Q: What does SCAN give for orthorhombic Ti₃VSi₈ (No. 38) ((001) biaxial strain, ε = -2.4%)?
A: The D(E) averaged from about 0.4 eV below to about 0.4 eV above E_F is 0.331 states/eV per atom.

Task: estimate the PBE+D3(BJ) result for trigonal AuCuSn₂ (No. 162) (uniaxially strained by +2.4% along [11̄00], zero transverse strain).
Answer: D(E) averaged from about 0.4 eV below to about 0.4 eV above E_F 0.365 states/eV per atom, E_strain 4.344 meV atom⁻¹ and axial stress under uniaxial loading (tensile positive) 2.607 GPa

Task: estimate the DFT-PBEsol result for trigonal Cr₂WMoN₄ (No. 156) (P3m1 chemical order, 9% hetero-pairs).
Answer: D(E) averaged from about 0.4 eV below to about 0.4 eV above E_F 0.577 states/eV per atom

Q: What does GFN1-xTB (tight binding) give for trigonal Zr₂Pt₃S₂Se₈ (No. 164) (+1.2% uniaxial deformation along [112̄0]) (remark: doubtful: it relaxed to a cell whose proportions differ from the given one's by over 8%)?
A: The D(E) averaged from about 0.4 eV below to about 0.4 eV above E_F is 0.605 states/eV per atom, the E_strain is -0.819 meV atom⁻¹ and the axial stress under uniaxial loading (tensile positive) is 1.015 GPa.

Task: estimate the DFT-PBE result for hexagonal Hf₅CuSn₃ (No. 193).
Answer: D(E) averaged from about 0.4 eV below to about 0.4 eV above E_F 0.702 states/eV per atom

Task: estimate the DFT-PBEsol result for rhombohedral Mn₂OS (No. 166) (non-spin-polarized).
Answer: D(E) averaged from about 0.4 eV below to about 0.4 eV above E_F 1.177 states/eV per atom and total energy relative to the ferromagnetically initialized calculation 548.6 meV per Mn atom

Q: What does DFT-PBEsol give for hexagonal Ti₅Ga₄ (No. 193)?
A: The D(E) averaged from about 0.4 eV below to about 0.4 eV above E_F is 1.042 states/eV per atom.

Q: What does DFT-PBE give for monoclinic Co₂Ni₅Al₇ (No. 10) ((010) biaxial strain, ε = +2.4%)?
A: The D(E) averaged from about 0.4 eV below to about 0.4 eV above E_F is 0.485 states/eV per atom.

Task: estimate the DFT-PBE result for monoclinic Ta₂N₂PCl (No. 7) ((010) biaxial strain, ε = -2%).
Answer: D(E) averaged from about 0.4 eV below to about 0.4 eV above E_F 0.274 states/eV per atom, E_strain 10.84 meV atom⁻¹ and half-trace of the in-plane stress tensor (compression negative) -6.026 GPa

Task: estimate the rSCAN result for cubic europium disilicide (EuSi₂) (No. 213).
Answer: D(E) averaged from about 0.4 eV below to about 0.4 eV above E_F 0.973 states/eV per atom, spin polarisation in the vicinity of the Fermi level 88.27 % and max. atomic spin moment m_s 6.508 μB

Task: estimate the DFT (r2SCAN) result for monoclinic Ti₄Pt₃NiSi₈ (No. 6).
Answer: D(E) averaged from about 0.4 eV below to about 0.4 eV above E_F 0.525 states/eV per atom

Task: estimate the DFT-PBEsol result for monoclinic Ga₄Al₄N₃As₅ (No. 6).
Answer: D(E) averaged from about 0.4 eV below to about 0.4 eV above E_F 0.086 states/eV per atom

Task: estimate the DFT-PBE result for Fe2AlO4 spinel (Fd-3m).
Answer: D(E) averaged from about 0.4 eV below to about 0.4 eV above E_F 0.377 states/eV per atom, spin polarisation in the vicinity of the Fermi level -91.24 % and max. atomic spin moment m_s 3.979 μB

Q: What does DFT-PBE give for hexagonal TaNb₅C₆ (No. 174) ((0001) biaxial strain, ε = -1%)?
A: The D(E) averaged from about 0.4 eV below to about 0.4 eV above E_F is 0.527 states/eV per atom.

Q: What does DFT-PBE give for monoclinic Ge₆C₅ (No. 12)?
A: The D(E) averaged from about 0.4 eV below to about 0.4 eV above E_F is 0.254 states/eV per atom.

Q: What does DFT-PBE give for orthorhombic TaNb₃C₄ (No. 25) (with the lattice vectors of TaNb₃N₄)?
A: The D(E) averaged from about 0.4 eV below to about 0.4 eV above E_F is 0.262 states/eV per atom.

Q: What does DFT-PBEsol give for monoclinic Ta₃Mo₂CrN₆ (No. 12)?
A: The D(E) averaged from about 0.4 eV below to about 0.4 eV above E_F is 0.391 states/eV per atom.

Q: What does LAK give for orthorhombic Co₂Al₁₃Pb (No. 38)?
A: The D(E) averaged from about 0.4 eV below to about 0.4 eV above E_F is 0.485 states/eV per atom.

Q: What does DFT-PBE give for orthorhombic manganese tetraboride (MnB₄) (No. 71) (magnetic moments reversed on every other (110) plane)?
A: The D(E) averaged from about 0.4 eV below to about 0.4 eV above E_F is 0.299 states/eV per atom and the max. atomic spin moment m_s is 0.000 μB.

Q: What does rev-vdW-DF2 give for trigonal Re₄S₂SeTe₅ (No. 156)?
A: The D(E) averaged from about 0.4 eV below to about 0.4 eV above E_F is 0.785 states/eV per atom.

Q: What does DFT (LDA) give for cubic Li₆CuCl₈ (No. 225)?
A: The D(E) averaged from about 0.4 eV below to about 0.4 eV above E_F is 0.222 states/eV per atom, the spin polarisation in the vicinity of the Fermi level is -51.86 % and the max. atomic spin moment m_s is 0.517 μB.

Q: What does optB88-vdW give for orthorhombic W₂MoReS₈ (No. 44) (-1.2% uniaxial deformation along [100])?
A: The D(E) averaged from about 0.4 eV below to about 0.4 eV above E_F is 0.231 states/eV per atom, the E_strain is 1.213 meV atom⁻¹ and the axial stress under uniaxial loading (tensile positive) is -1.942 GPa.

Task: estimate the DFT (r2SCAN) result for monoclinic W₃MoGeSi₇ (No. 8) ((001) biaxial strain, ε = +1.2%).
Answer: D(E) averaged from about 0.4 eV below to about 0.4 eV above E_F 0.118 states/eV per atom, E_strain 6.316 meV atom⁻¹ and half-trace of the in-plane stress tensor (compression negative) 6.151 GPa

Task: estimate the r2SCAN+rVV10 result for monoclinic C₇Si₅ (No. 8).
Answer: D(E) averaged from about 0.4 eV below to about 0.4 eV above E_F 0.076 states/eV per atom